Simulation summary

RPBE predicts that phosphorus grain boundary diffusion in fcc iridium at the Σ9 (221)[1-10] symmetric tilt GB (remark: the same calculation in r2SCAN missed its lab check) has a P–V pair migration energy along [1-10] (Ir sites) of 1.33 eV, a P–V pair migration energy along [11-4] (Ir sites) of 1.42 eV, a P interstitial(cy) migration barrier along [1-10] of 0.74 eV and a P interstitial(cy) migration barrier along [11-4] of 3.68 eV.